Calculations on the complexation equilibrium [Cu(H2O)4]⁺ + C7H5N2⁻ ⇄ [Cu(C7H6N2)(OH)] + 3 H2O in water (ligand, in any protonation state: benzimidazole) with PBE0-D3(BJ)/SMD//B3LYP-D4 with 12 explicit outer waters (remark: the same calculation in ωB97M-V/SMD missed its lab check; the method's mean absolute error on like measurements is 2.2 log units) yield a log10 of the binding constant at 25 °C of 9.6.

With PBE0-D3(BJ)/SMD//B3LYP-D4 with 12 explicit outer waters, we obtain for the reaction [Fe(NH3)5(H2O)]²⁺ + NH3 ⇌ [Fe(NH3)6]²⁺ + H2O in aqueous solution (remark: the same calculation in ωB97M-V/SMD missed its lab check; the method's mean absolute error on like measurements is 2.2 log units) a log10 of the binding constant at 25 °C of 2.4.

With LC-ωPBE-D3(BJ)/SMD//B3LYP-D4 with no outer waters, we obtain for the aqueous equilibrium [Ga(H2O)6]³⁺ + P2O7⁴⁻ ⇌ [Ga(HP2O7)(OH)(H2O)3]⁻ + 2 H2O (ligand, in any protonation state: pyrophosphate) (remark: the same calculation in ωB97M-V/SMD missed its lab check; the method's mean absolute error on like measurements is 8.8 log units) a log10 of the binding constant at 25 °C of 48.1.

With ωB97M-V/SMD//B3LYP-D4 with 12 explicit outer waters, we obtain for the aqueous equilibrium [Zn(H2O)6]²⁺ + C3H4N2 ⇌ [Zn(C3H4N2)(H2O)5]²⁺ + H2O (ligand, in any protonation state: pyrazole) (remark: this method missed its lab check; the method's mean absolute error on like measurements is 1.8 log units) a log10 of the binding constant at 25 °C of 3.7 and a standard Gibbs energy of reaction at 25 °C of -20.9 kJ/mol.